First-principles data

Calculations on the (10-10) surface of Sc6PdSi2 (#189) (18.9 Å thick layer) with HSE06 yield a work function of 2.74 eV.
With PBEsol, we obtain for Ti2CuPtAl4 (P4/mmm) an energy of mixing from TiCuAl2 and TiPtAl2 in the P4/mmm structure of -28.14 meV/atom.
With r2SCAN+SOC, we obtain for the (110) surface of Ba5Zn4Ga (#123) (11.3 Å thick layer) a work function of 2.45 eV.
With PBEsol, we obtain for the (110) surface of CoNiCuAl3 (P4mm) (4.1 Å film) a surface energy of 1.87 J/m2.
With r2SCAN, we obtain for Ga3Al2P2Sb3 (#160) a density of states within about 0.4 eV of the Fermi level of 0.034 states/eV per atom.
Calculations on neutral In on the Ti site (In_Ti) in TiV3In2C2 (#156) (periodic cell with 32 atoms) with LDA yield a density of states within about 0.4 eV of the Fermi level of 0.639 states/eV per atom.
Calculations on Se substituting for C in MgC2 (P42/mnm) (1 in 32) with HSE06 yield a lattice constant a of 3.999 Å, a lattice constant c of 4.925 Å, a mean distance from the doped site to its nearest neighbour of 1.768 Å and a change in volume per atom of 3.078 %.
Calculations on PtPdSi2 (#11) with PET-MAD-S 1.6 (machine-learned potential) yield an energy of formation of -0.61 eV/atom.